First-principles data

Formula  Symmetry  Functional  Result
Rh₄Mg₃Sc  R3̄m  DFT (r2SCAN)  plasma frequency 5.92 eV; rms Fermi velocity 6.97 ×10⁵ m/s; resistivity times mean free path 10.0 ×10⁻¹⁶ Ω m²; lowest plasma frequency 5.67 eV; highest plasma frequency 6.04 eV; resistivity times mean free path along best axis 9.66 ×10⁻¹⁶ Ω m²
AgPd₆Ba₂Ge  C2/m  DFT (r2SCAN)  plasma frequency 3.19 eV; rms Fermi velocity 5.16 ×10⁵ m/s; resistivity times mean free path 25.7 ×10⁻¹⁶ Ω m²; lowest plasma frequency 2.68 eV; highest plasma frequency 3.60 eV; resistivity times mean free path along best axis 20.2 ×10⁻¹⁶ Ω m²
In7Sn5Bi  Cm  DFT (r2SCAN)  plasma frequency 4.47 eV; rms Fermi velocity 7.04 ×10⁵ m/s; resistivity times mean free path 18.8 ×10⁻¹⁶ Ω m²; lowest plasma frequency 3.69 eV; highest plasma frequency 5.04 eV; resistivity times mean free path along best axis 15.0 ×10⁻¹⁶ Ω m²
Cr₅Te₂Se₆  C2/m  DFT (r2SCAN)  plasma frequency 1.97 eV; rms Fermi velocity 3.14 ×10⁵ m/s; resistivity times mean free path 44.0 ×10⁻¹⁶ Ω m²; lowest plasma frequency 1.77 eV; highest plasma frequency 2.16 eV; resistivity times mean free path along best axis 37.4 ×10⁻¹⁶ Ω m²
InCo₄Hf₅  P4/mmm  DFT (r2SCAN)  plasma frequency 2.58 eV; rms Fermi velocity 2.92 ×10⁵ m/s; resistivity times mean free path 26.1 ×10⁻¹⁶ Ω m²; lowest plasma frequency 0.57 eV; highest plasma frequency 3.14 eV; resistivity times mean free path along best axis 17.8 ×10⁻¹⁶ Ω m²
Ga₆PdLa  P4/mmm  DFT (r2SCAN)  plasma frequency 4.68 eV; rms Fermi velocity 7.37 ×10⁵ m/s; resistivity times mean free path 17.7 ×10⁻¹⁶ Ω m²; lowest plasma frequency 3.44 eV; highest plasma frequency 5.19 eV; resistivity times mean free path along best axis 14.6 ×10⁻¹⁶ Ω m²
AgK₃Se₄  Immm  r²SCAN+rVV10  plasma frequency 2.46 eV; rms Fermi velocity 3.76 ×10⁵ m/s; resistivity times mean free path 36.7 ×10⁻¹⁶ Ω m²; lowest plasma frequency 0.49 eV; highest plasma frequency 4.17 eV; resistivity times mean free path along best axis 13.4 ×10⁻¹⁶ Ω m²
PdCo₂V₂  P4/mbm  DFT (r2SCAN)  plasma frequency 2.34 eV; rms Fermi velocity 1.92 ×10⁵ m/s; resistivity times mean free path 21.3 ×10⁻¹⁶ Ω m²; lowest plasma frequency 2.04 eV; highest plasma frequency 2.86 eV; resistivity times mean free path along best axis 15.7 ×10⁻¹⁶ Ω m²
Ca2InGa6  P-3m1  DFT (r2SCAN)  plasma frequency 5.13 eV; rms Fermi velocity 7.87 ×10⁵ m/s; resistivity times mean free path 15.5 ×10⁻¹⁶ Ω m²; lowest plasma frequency 3.67 eV; highest plasma frequency 5.72 eV; resistivity times mean free path along best axis 12.9 ×10⁻¹⁶ Ω m²
V4W2Ga3C3  C2/c  DFT (r2SCAN)  plasma frequency 3.80 eV; rms Fermi velocity 3.81 ×10⁵ m/s; resistivity times mean free path 14.1 ×10⁻¹⁶ Ω m²; lowest plasma frequency 2.20 eV; highest plasma frequency 4.39 eV; resistivity times mean free path along best axis 11.0 ×10⁻¹⁶ Ω m²
Ag₅PdMg₆  P2/m  DFT (r2SCAN)  plasma frequency 7.79 eV; rms Fermi velocity 12.0 ×10⁵ m/s; resistivity times mean free path 10.1 ×10⁻¹⁶ Ω m²; lowest plasma frequency 7.55 eV; highest plasma frequency 8.07 eV; resistivity times mean free path along best axis 9.48 ×10⁻¹⁶ Ω m²
Al₄PdEuSi₂  P4/mmm  DFT (r2SCAN)  plasma frequency 3.52 eV; rms Fermi velocity 5.76 ×10⁵ m/s; resistivity times mean free path 25.8 ×10⁻¹⁶ Ω m²; lowest plasma frequency 2.86 eV; highest plasma frequency 3.81 eV; resistivity times mean free path along best axis 22.8 ×10⁻¹⁶ Ω m²
Rh₃MgLa₂As₄  P4̄m2  DFT (r2SCAN)  plasma frequency 3.77 eV; rms Fermi velocity 5.33 ×10⁵ m/s; resistivity times mean free path 19.6 ×10⁻¹⁶ Ω m²; lowest plasma frequency 2.60 eV; highest plasma frequency 4.24 eV; resistivity times mean free path along best axis 16.2 ×10⁻¹⁶ Ω m²
Zn₃Y₃Ge₂  Cmcm  DFT (r2SCAN)  plasma frequency 2.78 eV; rms Fermi velocity 3.88 ×10⁵ m/s; resistivity times mean free path 25.7 ×10⁻¹⁶ Ω m²; lowest plasma frequency 2.15 eV; highest plasma frequency 3.62 eV; resistivity times mean free path along best axis 15.7 ×10⁻¹⁶ Ω m²
AgPd₄Te  P2₁/m  DFT (r2SCAN)  plasma frequency 3.54 eV; rms Fermi velocity 4.19 ×10⁵ m/s; resistivity times mean free path 17.6 ×10⁻¹⁶ Ω m²; lowest plasma frequency 2.98 eV; highest plasma frequency 3.84 eV; resistivity times mean free path along best axis 14.9 ×10⁻¹⁶ Ω m²
Ag₂AcPbF₈  P1̄  DFT (r2SCAN)  plasma frequency 0.41 eV; rms Fermi velocity 0.37 ×10⁵ m/s; resistivity times mean free path 119 ×10⁻¹⁶ Ω m²; lowest plasma frequency 0.30 eV; highest plasma frequency 0.50 eV; resistivity times mean free path along best axis 80.2 ×10⁻¹⁶ Ω m²
AgCa₃Ge₃  C2/m  DFT (r2SCAN)  plasma frequency 2.55 eV; rms Fermi velocity 5.24 ×10⁵ m/s; resistivity times mean free path 41.5 ×10⁻¹⁶ Ω m²; lowest plasma frequency 1.11 eV; highest plasma frequency 3.51 eV; resistivity times mean free path along best axis 23.8 ×10⁻¹⁶ Ω m²
IrGdGe₂  Immm  DFT (r2SCAN)  plasma frequency 3.10 eV; rms Fermi velocity 4.90 ×10⁵ m/s; resistivity times mean free path 26.4 ×10⁻¹⁶ Ω m²; lowest plasma frequency 2.13 eV; highest plasma frequency 4.40 eV; resistivity times mean free path along best axis 13.4 ×10⁻¹⁶ Ω m²
Ba2Pd6ZnGe  C2/m  DFT (r2SCAN)  plasma frequency 2.81 eV; rms Fermi velocity 4.76 ×10⁵ m/s; resistivity times mean free path 31.3 ×10⁻¹⁶ Ω m²; lowest plasma frequency 2.42 eV; highest plasma frequency 3.06 eV; resistivity times mean free path along best axis 26.2 ×10⁻¹⁶ Ω m²
B2 TaRu  Pm-3m  DFT (r2SCAN)  plasma frequency 6.41 eV; rms Fermi velocity 5.01 ×10⁵ m/s; resistivity times mean free path 6.45 ×10⁻¹⁶ Ω m²; spin polarisation of current 33 %
CuAgPSe₄  I4̄  r²SCAN+rVV10  plasma frequency 1.91 eV; rms Fermi velocity 1.89 ×10⁵ m/s; resistivity times mean free path 28.5 ×10⁻¹⁶ Ω m²; lowest plasma frequency 1.66 eV; highest plasma frequency 2.03 eV; resistivity times mean free path along best axis 26.8 ×10⁻¹⁶ Ω m²
CeEuP2  R-3m  r²SCAN+rVV10  plasma frequency 0.68 eV; rms Fermi velocity 0.55 ×10⁵ m/s; resistivity times mean free path 68.5 ×10⁻¹⁶ Ω m²; lowest plasma frequency 0.51 eV; highest plasma frequency 0.75 eV; resistivity times mean free path along best axis 56.6 ×10⁻¹⁶ Ω m²
Nb2Mn3Fe  C2  DFT (r2SCAN)  plasma frequency 1.75 eV; rms Fermi velocity 1.36 ×10⁵ m/s; resistivity times mean free path 24.2 ×10⁻¹⁶ Ω m²; lowest plasma frequency 1.49 eV; highest plasma frequency 1.92 eV; resistivity times mean free path along best axis 21.4 ×10⁻¹⁶ Ω m²
Au₃Ti₄Hf₂C₃  C2/c  DFT (r2SCAN)  plasma frequency 2.76 eV; rms Fermi velocity 2.67 ×10⁵ m/s; resistivity times mean free path 19.0 ×10⁻¹⁶ Ω m²; lowest plasma frequency 1.61 eV; highest plasma frequency 3.24 eV; resistivity times mean free path along best axis 14.3 ×10⁻¹⁶ Ω m²